| compound | functional | remark | Eth (thermochemical, 0 K) [eV] |
|---|---|---|---|
| the gas-phase ion-pair formation e⁻ + GeMe3(NH2) → GeMe2(NH2)⁺ + CH3⁻ + e⁻ | B2GP-PLYP-D3(BJ)//ωB97X-D3(BJ) | not checked against measurements | 9.23 |
| Ge(OH)⁻ formation by electron attachment to gas-phase GeH(OH) with loss of a neutral hydrogen atom | CCSD(T)//ωB97X-D3(BJ) | not checked against measurements | 2.28 |